In2PSb (P3m1), (11-20) surface, 8.9 Å film by DFT (PBE) -> electron affinity χ 3.96 eV
HfSeS (No. 8), nanosheet, 1 layer by DFT-LDA -> electron affinity χ 5.30 eV
zinc-blende GaN (F-43m), (110) surface, 4.8 Å film by vdW-DF -> electron affinity χ 4.36 eV; vs measured: GaN (wurtzite, P63mc): electron affinity = 4.1 eV (298 K)
GeSSe, neutral sulfur antisite on the selenium site (S_Se) in a sheet, 36-atom cell by DFT-LDA (remark: doubtful) -> electron affinity χ 5.98 eV